First-principles data

Crystal, Symmetry, Case, Functional, Remark, Result
Y2Si2S7, C2/m, -, DFT (PBEsol), without LO-TO splitting, highest zone-center phonon 527 cm⁻¹
ZrSn2S3Se3, P3m1, on the lattice of ZrPt2S3Se3, evGW0@r2SCAN, -, calculated band gap 0.62 eV